First-principles data

| Compound | Space group | System | Method | Remark | Electron affinity [eV] |
|---|---|---|---|---|---|
| SnScAuSeS2(010) | Cmcm, No. 63 | terminated by Sn over Au, from the bulk band edges | HSE | - | 3.94 |
| BaFe2Se3 (barium iron selenide) | Pm, No. 6 | (100)-oriented surface, terminated by Se over Ba, from the bulk band edges | r2SCAN+rVV10 | - | 4.28 |
| CaTa2O6 (calcium tantalum oxide) | C2/m, No. 12 | (001)-oriented surface, terminated by a half layer of Ca over O, from the bulk band edges | HSE | - | 0.32 |
| bandylite (CuBO4H4Cl) | - | (102)-oriented surface, terminated by a half layer of H over O (out of OH), a half layer of Cu2O2H2Cl2, H (out of OH), BO, O, a half layer of H and 2 H, from the bulk band edges | HSE | - | 3.60 |
| AlAgTeSe(011) | I212121, No. 24 | terminated by Se over Al, from the bulk band edges | r2SCAN+rVV10 | - | 4.24 |
| Sr6Ni5O15 (strontium nickel oxide) | R32, No. 155 | (10-11)-oriented surface, terminated by O over O and SrNi, from the bulk band edges | r2SCAN+U | - | 3.64 |
| W2MoSe6 | P3m1 | (0001) surface, ending in Se over Mo, Se and Se, from the bulk band edges | HSE | - | 3.81 |
| MnAl2(PO4)2(OH)2·8H2O | P-1 | (10-3) surface, ending in 2 O over O2H6, from the bulk band edges | HSE | - | 1.61 |
| SrAg2MnV2O8 | C2/c | (001) surface, ending in half a plane of SrO2 over V, O, AgO, O, Mn, O, AgO, O, V, SrO2 and V, from the bulk band edges | HSE | - | 2.30 |
| monoclinic MgBa2Si2O7(001) | - | terminated by Ba over O, from the bulk band edges | HSE | - | 0.93 |
| Ca3CrN3 (calcium chromium nitride) | Cmcm, No. 63 | (010)-oriented surface, terminated by Ca over Ca2N3, from the bulk band edges | r²SCAN | The ionisation energy lies outside the usual range, so it may be wrong | 1.15 |
| Ba3Sc4O9 | R-3m | (01-12) surface, ending in half a plane of BaO over O, from the bulk band edges | HSE | - | 0.06 |
| KErW2O8 (potassium erbium tungsten oxide) | C2/c, No. 15 | (021)-oriented surface, terminated by O (out of 3 O) over O, K, 2 O (out of 3 O) and W2O, from the bulk band edges | r²SCAN | 4f levels left out | 3.57 |
| Sr2MgN2 (strontium magnesium nitride) | Ibam, No. 72 | (101)-oriented surface, terminated by Sr over N, from the bulk band edges | HSE | - | 0.59 |
| ordered Mg0.25Cd0.25Zn0.5O(110) | I-42m, No. 121 | terminated by MgCdO2 over O, from the bulk band edges | r²SCAN | - | 4.01 |
| CaP7 (calcium phosphide) | P21/c, No. 14 | (10-1)-oriented surface, terminated by Ca over 2 P, from the bulk band edges | r²SCAN | - | 3.20 |